We ran PBEsol+DMFT on VMnNi2 (space group I4/mmm) and found that its maximum long-time d-shell magnetic moment in the paramagnetic phase is 2.128 μ_B and its maximum short-time (τ = 0) d-shell moment is 2.772 μ_B.
We ran SevenNet-l3i5 (machine-learned potential) on Sc3Au2Zn (space group P4/mmm) and found that its second-order elastic constant C44 is 34.45 GPa, its Poisson's ratio νH in the Hill approximation is 0.379, its polycrystalline longitudinal elastic wave velocity vl is 3.886 km/s, its aggregate shear-wave velocity VS is 1.713 km/s and its Debye temperature ΘD from the average sound velocity is 213.2 K.
We ran HSE12s on PuIr3B2 (space group P6/mmm) ((0001)-plane biaxial strain: +1.6%) and found that its average volume per atom is 14 Å3/atom.
We ran r²SCAN on Mg4ZnSSe4 (space group P1) (-2% [001] uniaxial strain) and found that its directional harmonic mean hole mass ⟨1/mh*⟩⁻¹ is 0.598 m_e, its strain energy is 1.743 meV atom⁻¹ and its σ_uniaxial (tensile > 0) is -1.086 GPa.
We ran r²SCAN on Sc2GaSb (space group Cmcm) (-3.6% [001] uniaxial strain) and found that its avg. transverse strain εT is 1.024 %.
We ran MACE-MPA-0 (machine-learned potential) on SrCoCuGa2 (space group P4/mmm) and found that its second-order elastic constant C44 is 16.59 GPa, its Poisson's ratio νH in the Hill approximation is 0.283, its polycrystalline longitudinal elastic wave velocity vl is 4.287 km/s, its aggregate shear-wave velocity VS is 2.360 km/s and its Debye temperature ΘD from the average sound velocity is 288.7 K.
We ran WC on a 2D slab of NbS2 and found that its work function φ is 5.3 eV.
We ran r²SCAN+rVV10 on Cu2MoSe4 (space group I-42m) (+2.4% shear strain between [100] and [001]) and found that its median of the energy distribution of optical transitions is 3.429 eV, its strain energy is 0.527 meV atom⁻¹ and its shear component of the stress tensor is 0.299 GPa.
When NbRu5Al4 (space group P4/mmm) is calculated with TM, the electronic density of states near the Fermi level (within about 0.2 eV) is 0.617 states/eV per atom.
We ran PET-OMat-S (machine-learned potential) on ScAgNiGa (space group P-3m1) and found that its arithmetic mean of the Voigt and Reuss shear moduli is 39.97 GPa, its isotropic Young's modulus in the Voigt–Reuss–Hill (VRH) scheme is 105.9 GPa, its ΔE relative to P63mc is 4.19 meV atom⁻¹, its Poisson's ratio νH in the Hill approximation is 0.325, its polycrystalline longitudinal elastic wave velocity vl is 4.713 km/s and its aggregate shear-wave velocity VS is 2.399 km/s.
When Au2MnSiS3Te (space group Cm) is calculated with GGA-PBEsol, the total magnetic moment per atom is 0.6 μB/atom.
We ran r²SCAN on In4PSb3 (space group R3m) (-0.75% [0001] uniaxial strain) and found that its length of lattice vector a is 4.532 Å, its lattice parameter c is 44.06 Å, its crystallographic density Dx is 5.439 g/cm3, its ⟨dNN⟩ is 2.726 Å, its min. P–1NN distance is 2.556 Å and its largest P–ligand distance in the first coordination shell is 2.704 Å.
When HfZrTiNi4As3P (space group Pm) ((001)-plane biaxial strain: -2%) is calculated with GGA-PBEsol, the strain energy is 11.05 meV atom⁻¹ and the mean biaxial stress (tension positive) is -5.891 GPa.
We ran PBEsol+DMFT on MoMnAs (space group P4/nmm) (+1.5% [100] uniaxial strain) and found that its maximum long-time d-shell magnetic moment in the paramagnetic phase is 3.014 μ_B and its maximum short-time (τ = 0) d-shell moment is 3.299 μ_B.
When Sn5STe4 (space group R3m) ((11-20)-plane biaxial strain: +1%) is calculated with r²SCAN, the strain energy is 1.129 meV atom⁻¹ and the mean biaxial stress (tension positive) is 0.576 GPa.
When Ta3ReS6Se2 (space group Imm2) is calculated with rVV10, the electronic density of states near the Fermi level (within about 0.4 eV) is 0.373 states/eV per atom.
When CaYPd2Sn2 (space group P-3m1) is calculated with r²SCAN, the formation energy from the elements is -0.9 eV per atom.
We ran GGA-PBEsol on Pt2GeSn (space group Fdd2) and found that its formation energy from the elements is -0.5 eV per atom.
We ran HSE03 on Au4In (space group Imma) (in the Pt4In lattice) and found that its calculated energy band gap is 0.0 eV.
We ran GGA-PBEsol on Co4Al3Si (space group P4/mmm) (external pressure of 10 GPa) and found that its length of lattice vector a is 2.756 Å, its lattice parameter c is 11.11 Å, its crystallographic density Dx is 6.780 g/cm3, its ⟨dNN⟩ is 2.372 Å, its min. Si–1NN distance is 2.334 Å and its largest Si–ligand distance in the first coordination shell is 2.334 Å.
When TiGeSeTe3 (space group Cmc2_1) is calculated with rev-vdW-DF2, the calculated energy band gap is 0.2 eV.
When rock-salt GaN ((110)-plane biaxial strain: +0.75%) is calculated with r²SCAN, the strain energy is 1.856 meV atom⁻¹ and the mean biaxial stress (tension positive) is 4.185 GPa.
We ran HSEsol+SOC on CaCu2Sn2 (space group C2/m) and found that its calculated energy band gap is 0.0 eV.
When Hf3V2In3 (space group Immm) is calculated with HSE03, the electronic density of states near the Fermi level (within about 0.2 eV) is 0.700 states/eV per atom.